Calculated properties

A Si atom (bonded to 4 O at 1.56 to 1.77 Å; 2.6 Å from the defect's centre; 3.9 Å into the amorphous SiO2 from the interface) at an O vacancy (charge +2; 4.8 Å into the amorphous SiO2 from the interface) in a stack of non-crystalline Al2O3 layer over a non-crystalline SiO2 underlayer was studied in PBEsol ΔSCF on HSE06 geometries (remark: atoms' shifts narrowly missed their lab check; one small model of the interface; atoms move off their sites; the frozen core made Si's shifts 12% too large in test molecules), where its defect-induced shift in the Si 2p binding energy of the same atom equals 1.69 eV, its ΔEB^initial(Si 2p) vs. the same atom without the defect equals 1.79 eV and its final-state contribution to the Si 2p core-level shift relative to the same atom without the defect equals -0.10 eV.
Ta on Al's site in wurtzite AlN [P63mc] (charge -1, spin 3/2, about Cs symmetry, nucleus: Al with 4 N at 1.85 to 1.91 Å, 5.25 Å from the atom with the most spin) was studied in r2SCAN on HSE06 geometries (remark: sensitive to the k-mesh; the isotropic part lacks core polarization), where its a_iso(²⁷Al) equals 16.5 MHz and its ²⁷Al anisotropic hyperfine constant b (A∥ = a + 2b) equals 0.73 MHz.